{"compound": "Na2Y2Hg3", "space_group": "I4/mmm", "method": "r2SCAN+rVV10", "G-modulus [GPa]": 14, "Young modulus [GPa]": 35}
{"compound": "PbTi3O7", "space_group": "P2_1/m", "method": "r2SCAN", "G-modulus [GPa]": 73, "Young modulus [GPa]": 189}
{"compound": "KSr3SbO6", "space_group": "R-3c", "method": "r2SCAN", "G-modulus [GPa]": 48, "Young modulus [GPa]": 123}
{"compound": "TaMo2O8", "space_group": "Cm", "method": "r2SCAN+U+rVV10", "G-modulus [GPa]": 30, "Young modulus [GPa]": 65}